{"compound": "Ti2TaNbAl12", "space_group": "P4/mmm", "system": "Hg substituting for Al (next to 8 Al and 4 Nb), 4.17% Hg", "method": "BEEF-vdW", "density of states within about 0.4 eV of the Fermi level [states/eV per atom]": 0.360}
{"compound": "ZnLaSi", "space_group": "P6₃/mmc", "system": "neutral point defect V_Zn, 24 atoms/cell", "method": "r2SCAN+SOC", "density of states within about 0.4 eV of the Fermi level [states/eV per atom]": 0.597}
{"compound": "1T-vanadium(IV) selenide", "space_group": "P3̄m1", "method": "LDA", "density of states within about 0.4 eV of the Fermi level [states/eV per atom]": 0.724, "spin polarisation near the Fermi level [%]": 18.08, "largest spin moment on one atom [μB]": 0.816}
{"compound": "NbMoCN", "space_group": "P-6m2", "system": "neutral Mo vacancy, 32-atom cell", "method": "HSE06", "density of states within about 0.4 eV of the Fermi level [states/eV per atom]": 0.319}
{"compound": "Y2TeSe", "space_group": "P63/mmc", "system": "neutral Te-on-Se antisite, 32-atom cell", "method": "HSE06", "density of states within about 0.4 eV of the Fermi level [states/eV per atom]": 0.302}
{"compound": "ZnRh₆Ir", "space_group": "P4/mmm", "system": "point defect Ag_Rh (next to 4 Ir and 8 Rh), 1-in-24 replacement", "method": "r2SCAN+SOC", "density of states within about 0.4 eV of the Fermi level [states/eV per atom]": 0.983}
{"compound": "NbTi₃Zr₂N₆", "space_group": "Pmm2", "system": "neutral point defect V_Zr (site 2 of 2), 48 atoms/cell", "method": "PBEsol", "density of states within about 0.4 eV of the Fermi level [states/eV per atom]": 0.399}
{"compound": "Bi₃Ti₂Cu", "space_group": "P4̄m2", "system": "neutral point defect Cu_Bi (8-fold site), 24 atoms/cell", "method": "PBEsol", "density of states within about 0.4 eV of the Fermi level [states/eV per atom]": 0.847}
{"compound": "PtNb₂Ti", "space_group": "P4₂/mmc", "system": "point defect Pd_Pt, 1-in-8 replacement", "method": "PBEsol", "density of states within about 0.4 eV of the Fermi level [states/eV per atom]": 0.896}
{"compound": "Ga₄AuRh₃La₂", "space_group": "P4̄m2", "system": "neutral point defect Hᵢ, 30 atoms/cell", "method": "r2SCAN+SOC", "density of states within about 0.4 eV of the Fermi level [states/eV per atom]": 0.654}
{"compound": "MoNb₄CN₄", "space_group": "P3m1", "system": "neutral point defect V_C, 40 atoms/cell", "method": "HSE06", "density of states within about 0.4 eV of the Fermi level [states/eV per atom]": 0.174}
{"compound": "LaPd7", "space_group": "Fm-3m", "system": "Zr substituting for La, 1 in 4", "method": "r2SCAN+SOC", "density of states within about 0.4 eV of the Fermi level [states/eV per atom]": 0.958}